Computed values

- L12 Fe3Pt (Pm-3m): r2SCAN average DOS within approximately ±0.2 eV of the Fermi level 0.960 states/eV per atom, avg. Fermi velocity vF 3.065 10⁵ m/s, electron spin polarization in an energy window around EF -79.42 %, C11 141.5 GPa, C12 211.9 GPa, C44 -55.79 GPa
- TiTaCo6 (P4/mmm), +1.2% strain applied along the [100] axis: LDA average DOS within approximately ±0.2 eV of the Fermi level 1.102 states/eV per atom, strain energy Es 1.118 meV atom⁻¹, uniaxial tensile stress (negative in compression) 2.812 GPa
- ZrMoN2 (P-6m2): PBE average DOS within approximately ±0.2 eV of the Fermi level 0.410 states/eV per atom, avg. Fermi velocity vF 2.535 10⁵ m/s
- Ta2NbP3 (P-62m): r2SCAN average DOS within approximately ±0.2 eV of the Fermi level 0.337 states/eV per atom
- IrCuAl (C2/m): r2SCAN average DOS within approximately ±0.2 eV of the Fermi level 0.485 states/eV per atom
- ordered GaTe0.5S0.5 (R-3m), +1% (10-10) biaxial strain: r2SCAN average DOS within approximately ±0.2 eV of the Fermi level 0.431 states/eV per atom, avg. Fermi velocity vF 8.255 10⁵ m/s, strain energy Es 1.330 meV atom⁻¹, average in-plane normal stress (+ tensile, − compressive) 0.884 GPa
- NiIn3 (P63/mmc): r2SCAN (remark: doubtful) average DOS within approximately ±0.2 eV of the Fermi level 0.417 states/eV per atom
- PtPdGeSi (Pm): PBEsol average DOS within approximately ±0.2 eV of the Fermi level 0.281 states/eV per atom
- SnZrWSe6 (P3m1), at 6 gigapascals: PBE+rVV10L average DOS within approximately ±0.2 eV of the Fermi level 0.246 states/eV per atom
- ordered Cd0.8Zn0.2O (R-3m): PBEsol (remark: doubtful) average DOS within approximately ±0.2 eV of the Fermi level 0.032 states/eV per atom
- Cu2ZnSnO4 (P4mm), at 4 GPa: r2SCAN+D3(BJ) average DOS within approximately ±0.2 eV of the Fermi level 0.251 states/eV per atom
- Ge7C (P3m1), -1.6% (0001) biaxial strain: revTPSS (remark: doubtful: the k-mesh, or the interpolation on it, may be too coarse) average DOS within approximately ±0.2 eV of the Fermi level 0.103 states/eV per atom
- CdMnTe2 (P4/mmm): r2SCAN (remark: not the ground state) average DOS within approximately ±0.2 eV of the Fermi level 0.207 states/eV per atom, avg. Fermi velocity vF 5.514 10⁵ m/s, electron spin polarization in an energy window around EF 78.71 %, max. atomic spin moment ms 4.379 Bohr magnetons
- alpha-AuTi3 (Pm-3m): PBEsol average DOS within approximately ±0.2 eV of the Fermi level 1.574 states/eV per atom, shear modulus (VRH average) 27.02 GPa, Hill-averaged Young's modulus 76.40 GPa, C11 180.6 GPa, C12 130.9 GPa, C44 28.58 GPa
- CaPt5 (P6/mmm): PBE average DOS within approximately ±0.2 eV of the Fermi level 0.623 states/eV per atom
- GaAlNAs (P3m1), +0.8% biaxial strain in the (0001) plane: PBEsol average DOS within approximately ±0.2 eV of the Fermi level 0.099 states/eV per atom, strain energy Es 1.294 meV atom⁻¹, average in-plane normal stress (+ tensile, − compressive) 1.605 GPa